Simulation summary

Ca₃Cu₄ in R3̄, No. 148, neutral calcium interstitial, 28-atom cell, Cu-rich by DFT (PBEsol) (remark: doubtful: the cell, or its vacuum, may be too small for this result) => defect formation energy 0.33 eV
ordered GaSe₀.₆₂₅S₀.₃₇₅ in P3m1, No. 156, neutral selenium-site vacancy (site 4 of 5), 48-atom cell, from the pure elements by PET-MAD-S 1.6+D3(BJ) (machine-learned potential) => defect formation energy 3.12 eV
CaLa₉Y₂ in P4/mmm, No. 123, neutral lanthanum-site vacancy (site 1 of 4), 24-atom cell, from the pure elements by SevenNet-0 (machine-learned potential) => defect formation energy 0.48 eV
ordered In₀.₅Ga₀.₅S₀.₅Se₀.₅ in Pmn2₁, No. 31, neutral gallium-site vacancy, 32-atom cell, from the pure elements by DFT (r2SCAN) (remark: doubtful: it includes the strain energy of another functional's geometry) => defect formation energy 3.49 eV
In₅Se₈ in I4̄m2, No. 119, neutral indium on the selenium site (3-fold site), 26-atom cell, Se-rich by DFT (PBEsol) => defect formation energy 0.56 eV
tetragonal silver tetraiodomercurate, neutral iodine-site vacancy, 35-atom cell, from the pure elements by DFT (PBEsol) => defect formation energy 2.09 eV
ZrTi₂VN₄ in F222, No. 22, neutral vanadium on the titanium site (site 2 of 2), 32-atom cell, from the pure elements by DFT (r2SCAN) (remark: doubtful: it includes the strain energy of another functional's geometry) => defect formation energy 1.55 eV
Sc₅Co₂As in Fmmm, No. 69, neutral scandium-site vacancy (9-fold site), 32-atom cell, from the pure elements by DFT (r2SCAN) => defect formation energy 1.50 eV
FeCo₅Al₆ in Cmmm, No. 65, neutral boron in an interstitial position, 36-atom cell, from the pure elements by DFT (r2SCAN) => defect formation energy 3.28 eV
Au₃Ag₂In in Pmmn, No. 59, neutral gold on the silver site, 24-atom cell, from the pure elements by r2SCAN+D3(BJ) (remark: doubtful: it includes the strain energy of another functional's geometry) => defect formation energy -0.07 eV
ordered Zr₀.₅Ti₁.₅Ge in I4mm, No. 107, neutral nitrogen in an interstitial position, 30-atom cell, from the pure elements by vdW-DF3-opt1 (remark: doubtful: it includes the strain energy of another functional's geometry) => defect formation energy -1.30 eV
Pt4Ni3Al2 in C2/m, neutral Al-on-Ni antisite (next to 3 Al, 3 Ni and 6 Pt), 36-atom cell, from the pure elements by hybrid DFT (HSE06) (remark: doubtful: it includes the strain energy of another functional's geometry) => defect formation energy -2.10 eV
beryllium diphosphide (BeP₂) in P2₁/c, No. 14, neutral copper in an interstitial position, 24-atom cell, Be-rich by MACE-MPA-0 (machine-learned potential) => defect formation energy 1.15 eV
BeCdZn2S4 in R3m, neutral Cu interstitial, 32-atom cell, from the pure elements by optPBE-vdW (remark: doubtful: it includes the strain energy of another functional's geometry) => defect formation energy 2.70 eV
Mn₃Co₂Pt₂Ni₅ in Pm, No. 6, neutral cobalt on the manganese site (next to 4 Co, 4 Ni and 4 Pt), 24-atom cell, from the pure elements by DFT (r2SCAN) => defect formation energy 0.71 eV
Ca₂Ir₂InSn₃ in Cm, No. 8, neutral tin on the calcium site (next to 2 In, 3 Ir and 8 Sn), 32-atom cell, from the pure elements by DFT (r2SCAN) => defect formation energy 2.09 eV